Compound, System, Theory, Remark, (0/-1) charge transition level above the VBM of orthorhombic HfO2 [eV]
"H interstitial (H_i) near the interface, o-HfO2(100) on a-SiO2", "distance to interface 1 = 6.4 Å, in a-SiO2, CN(O) = 1 at q = +1, CN(Si) = 1 at q = -1", HISS, "one site in one model; a metastable level in HSE06; the H stays a proton, with its electrons on the stack's own atoms; its depth differs with its charge; the same calculation in HSE06 missed its lab check", 4.49